Computed values

When the (001) face of monoclinic AsSeTe2Y4 in P2/m, monoclinic (terminated by half a plane of Te over 2 Y) is calculated with r2SCAN+rVV10, the work function is 4.54 eV.